Compound & System & Method & Remark & Electron optical effective mass [m_0] & Unscreened plasma frequency [eV] \\
\hline
R3m InGaZnO$_{4}$ with 25% of the In atoms replaced by Sn (3.1×10²¹ cm⁻³) & Ga/Zn layer-ordered crystal, periodic neutral dopants, pristine r2SCAN cell, no SOC & LAK on r2SCAN geometries & the same calculation in HSE06 missed its lab check & 0.645 & 2.56 \\
3C-SiC (F-43m) with Te on 6.25% of the Si sites (3.0×10²¹ cm⁻³) & periodic array of neutral dopants, at the undoped r2SCAN lattice, no spin-orbit coupling & r2SCAN & the same calculation in HSE06 missed its lab check & 0.490 & 4.13 \\
Zn-site-doped ZnO (P63mc, [Nb]/([Nb]+[Zn]) = 6.25%, N_Nb = 2.6×10²¹ cm⁻³) & non-SOC calculation, ordered array of neutral impurities, host at its undoped r2SCAN lattice constants & TASK on r2SCAN geometries & the same calculation in HSE06 missed its lab check & 0.583 & 2.50 \\
GaAs (F-43m) with S on 3.7% of the As sites (8.1×10²⁰ cm⁻³) & periodic array of neutral dopants, at the undoped r2SCAN lattice, no spin-orbit coupling & HSE06 on r2SCAN geometries & this method missed its lab check; the sampled k-points may miss some valleys & 0.230 & 2.21 \\
bulk SiGe (F-43m) in which 3.7% of the germanium sites are occupied by phosphorus (impurity density 8.7×10²⁰ cm⁻³) & chemically ordered alloy, periodic neutral impurities, r2SCAN lattice of the undoped host, spin-orbit coupling neglected & LAK on r2SCAN geometries & the same calculation in HSE06 missed its lab check & 0.397 & 1.74 \\
bulk InP (F-43m) in which 1.56% of the indium sites are occupied by silicon (impurity density 3.1×10²⁰ cm⁻³) & ordered neutral dopants, r2SCAN+rVV10 lattice parameters of the pristine host, spin-orbit coupling neglected & TASK on r2SCAN geometries & the same calculation in HSE06 missed its lab check; the band is ill-defined at some k-points; the sampled k-points may miss some valleys & 0.294 & 1.20 \\
H-substituted SnO$_{2}$ (P42/mnm, O-site dopant fraction x = 2.08%, N_H = 1.1×10²¹ cm⁻³) & non-SOC calculation, ordered array of neutral impurities, host at its undoped r2SCAN lattice constants & HSE06 on r2SCAN geometries & this method missed its lab check & 0.508 & 1.77 \\
bulk InP (F-43m) in which 3.12% of the phosphorus sites are occupied by sulfur (impurity density 6.1×10²⁰ cm⁻³) & ordered neutral dopants, r2SCAN+rVV10 lattice parameters of the pristine host, spin-orbit coupling neglected & TASK on r2SCAN geometries & the same calculation in HSE06 missed its lab check; the sampled k-points may miss some valleys & 0.275 & 1.75 \\
As-substituted SnO$_{2}$ (P42/mnm, Sn-site dopant fraction x = 6.25%, N_As = 1.7×10²¹ cm⁻³) & non-SOC calculation, ordered array of neutral impurities, host at its undoped r2SCAN lattice constants & LAK on r2SCAN geometries & the same calculation in HSE06 missed its lab check; the mass is rough, as the band is strongly mixed & 0.472 & 2.24 \\
InGaZnO4 (R3m) with Zr on 25% of the In sites (3.1×10²¹ cm⁻³) & crystal with Ga and Zn in separate layers, periodic array of neutral dopants, at the undoped r2SCAN lattice, no spin-orbit coupling & HSE06 on r2SCAN geometries & this method missed its lab check & 0.673 & 2.51 \\
ZnO in the P63mc structure containing 8.8×10²⁰ niobium impurities per cubic centimeter on 2.08% of the zinc lattice positions & periodic array of neutral dopants, at the undoped r2SCAN lattice, site symmetry m, no spin-orbit coupling & TASK on r2SCAN geometries & the same calculation in HSE06 missed its lab check; another form is close in energy, and other methods may prefer it; dopant states pin the Fermi level, so the carrier count is an estimate & 0.489 & 2.02 \\
Nb-doped In$_{2}$O$_{3}$ (Ia-3, 6.25% of In sites substituted, 1.9×10²¹ cm⁻³) & periodic supercell, dopant charge state q = 0, site next to 6 O, undoped r2SCAN cell parameters, site point group 2, SOC not included & LAK on r2SCAN geometries & the same calculation in HSE06 missed its lab check; another form is close in energy, and other methods may prefer it & 0.551 & 2.19 \\
3C-SiC:Bi (F-43m, 1.56% of C sites, [Bi] = 7.6×10²⁰ cm⁻³) & non-SOC calculation, ordered array of neutral impurities, host at its undoped r2SCAN lattice constants & LAK on r2SCAN geometries & the same calculation in HSE06 missed its lab check; the mass is rough, as the band is strongly mixed & 0.341 & 1.75 \\
R3m InGaZnO$_{4}$ with 25% of the Ga atoms replaced by Ta (3.1×10²¹ cm⁻³) & Ga/Zn layer-ordered crystal, periodic neutral dopants, pristine r2SCAN cell, no SOC & HSE06 on r2SCAN geometries & this method missed its lab check; the mass is rough, as the band is strongly mixed; dopant states pin the Fermi level, so the carrier count is an estimate & 0.817 & 2.75 \\
InGaZnO4 (R3m) with Ge on 25% of the Ga sites (3.1×10²¹ cm⁻³) & crystal with Ga and Zn in separate layers, periodic array of neutral dopants, at the undoped r2SCAN lattice, no spin-orbit coupling & HSE06 on r2SCAN geometries & this method missed its lab check & 0.607 & 2.64 \\
Ge (Fd-3m) with P on 3.12% of the Ge sites (1.4×10²¹ cm⁻³) & periodic array of neutral dopants, at the undoped r2SCAN lattice, no spin-orbit coupling, conduction band edge taken at L & TASK on r2SCAN geometries & the same calculation in HSE06 missed its lab check; the sampled k-points may miss some valleys & 0.199 & 3.08 \\